Calculated properties

HSE06 ΔSCF on r2SCAN+rVV10 geometries predicts that a surface Zn atom (bonded to 3 O; 1.5 Å below the adsorbate-free surface's top heavy atom) beside intact adsorbed Si2H6 on hydroxylated wurtzite ZnO(0001) (5.6 bridging OH/nm²) (adsorbed at an areal density of 0.92/nm²) (remark: its lab check passed, but had no case like this; the slab has an unscreened polarization field; the slab's own field lowers the top's lines by roughly 0.2 eV against the substrate's; at best metastable, as a reacted form is lower; a bond of the surface opens) has a XPS chemical shift of Zn 2p3/2 from the substrate component of 0.53 eV.